DFT results

With r2SCAN+U+rVV10 shifted to the HSE06 gap, we obtain for Br4FeLiRb (space group #82) a static refractive index n(0) of 1.66, a high-frequency dielectric constant of 2.76, a RI at 589 nm of 1.69, a Δn (long-wavelength limit) of 0.071, an optical birefringence at 589 nm of 0.079 and a ν_d of 32.
Calculations on C20H20MnN6O10 (space group #2) with r2SCAN+rVV10 shifted to the HSE06 gap yield a static refractive index n(0) of 1.79, a high-frequency dielectric constant of 3.21, a RI at 589 nm of 1.49, a Δn (long-wavelength limit) of 0.410, an optical birefringence at 589 nm of 0.630 and an energy at which direct absorption first reaches 1 per micrometre of 1.79 eV.